Simulation summary

crystal & space group & theory & remark & E_mix (ref. YMnFeSi2 and GdMnFeSi2, both I-4m2) [meV per atom] & Poisson's ratio (Hill) & longitudinal sound velocity vl (polycrystalline) [km s⁻¹] & aggregate shear-wave velocity VS [km s⁻¹] & elastic-constant Debye temperature TD [K] \\
\hline
GdYMn2Fe2Si4 & C222 & r²SCAN & doubtful & 6.277 & 0.183 & 5.972 & 3.718 & 486.2 \\